Simulation summary

HfO2 [Pca21], W on Hf's site, in its lowest form at each charge by HSE (remark: it may have changed its form; not checked against measurements) → formation enthalpy change of the defect in charge state +2 with +2% equibiaxial strain in the (001) plane, Fermi energy at the valence-band edge -75 meV
alpha-aluminum(III) oxide, F-F pair (FO–FO), in its lowest form at each charge by HSE (remark: it may have changed its form; not checked against measurements) → formation enthalpy change of the defect in charge state -2 with +2% equibiaxial strain in the (001) plane, Fermi energy at the valence-band edge -1419 meV